First-principles data

PBEsol on HSE06 geometries gives Cu on Ga's site with added H (charge 0; spin moment 1 μB; 1.5 Å into the amorphous InGaZnO4 from the interface; nearest its centre are Zn at 1.4 Å, O at 1.5 Å and O at 2.0 Å) in a stack of a-Al₂O₃ on a-InGaZnO₄ (remark: atoms' shifts narrowly missed their lab check; one small model of the interface; includes a wider rearrangement of the stack) a defect-induced initial-state ΔEB(O 1s) for one atom at a distance of 4.0 Å from the defect center of 0.22 eV, a defect-induced initial-state ΔEB(O 1s) for one atom at a distance of 4.3 Å from the defect center of -0.11 eV, a defect-induced initial-state ΔEB(O 1s) for one atom at a distance of 4.6 Å from the defect center of 0.23 eV and a defect-induced initial-state ΔEB(Ga 2p) for one atom at a distance of 4.8 Å from the defect center of 0.42 eV.

PBEsol on HSE06 geometries predicts that interstitial O (charge -2; 2.8 Å into the amorphous Al2O3 from the interface; nearest its centre are O at 0.0 Å, Al at 1.8 Å and Al at 1.9 Å) in a stack of amorphous Al2O3 on amorphous InGa3Zn2O8 (remark: atoms' shifts narrowly missed their lab check; one small model of the interface; includes a wider rearrangement of the stack) has a defect-induced initial-state ΔEB(O 1s) for one atom at a distance of 2.6 Å from the defect center of -1.09 eV, a defect-induced initial-state ΔEB(O 1s) for one atom at a distance of 2.7 Å from the defect center of -0.79 eV, a defect-induced initial-state ΔEB(Al 2p) for one atom at a distance of 2.9 Å from the defect center of -0.58 eV, a defect-induced initial-state ΔEB(In 3d) for one atom at a distance of 3.0 Å from the defect center of -0.48 eV, a defect-induced initial-state ΔEB(O 1s) for one atom at a distance of 3.0 Å from the defect center of -0.38 eV and a defect-induced initial-state ΔEB(Al 2p) for one atom at a distance of 3.4 Å from the defect center of -0.97 eV.

PBEsol on HSE06 geometries gives an O vacancy with added H (charge +3; 1.1 Å into the amorphous In3GaZn2O8 from the interface; nearest its centre are H at 0.0 Å, O at 1.0 Å and O at 1.7 Å) in a stack of amorphous HfO2 on amorphous In3GaZn2O8 (remark: atoms' shifts narrowly missed their lab check; one small model of the interface; includes a wider rearrangement of the stack; atoms move off their sites; the passivant doesn't stay bonded at the defect) a defect-induced O 1s core-level binding energy shift (initial-state approximation, single atom at 3.4 Å from the defect centre, lower-valued of 2 groups there) of 0.72 eV, an initial-state O 1s core-level shift (CLS) in binding energy due to the defect for a single atom at 3.4 Å from its centre (higher in value of 2 inequivalent sites there) of 0.90 eV, a defect-induced initial-state ΔEB(Zn 2p) for one atom at a distance of 3.4 Å from the defect center of -0.22 eV and a defect-induced initial-state ΔEB(O 1s) for one atom at a distance of 3.5 Å from the defect center of 0.53 eV.

PBEsol on HSE06 geometries gives an O vacancy (charge -2; 3.5 Å into the monoclinic HfO2 from the interface; nearest its centre are Hf at 1.8 Å, Hf at 1.9 Å and Hf at 2.0 Å) in a stack of monoclinic HfO₂(001)/amorphous SiO₂ stack (remark: atoms' shifts narrowly missed their lab check; one small model of the interface) a defect-induced initial-state ΔEB(O 1s) for one atom at a distance of 2.8 Å from the defect center of -0.41 eV, an initial-state contribution to the defect-induced O 1s binding-energy shift ΔEB, averaged over 3 atoms at a distance of 2.9 Å from the defect center of -0.36 eV, a defect-induced initial-state ΔEB(O 1s) for one atom at a distance of 3.1 Å from the defect center of -0.48 eV, a defect-induced initial-state ΔEB(O 1s) for one atom at a distance of 3.2 Å from the defect center of -0.76 eV, a defect-induced initial-state ΔEB(Hf 4f) for one atom at a distance of 3.2 Å from the defect center of -0.65 eV and a defect-induced initial-state ΔEB(O 1s) for one atom at a distance of 3.3 Å from the defect center of -0.45 eV.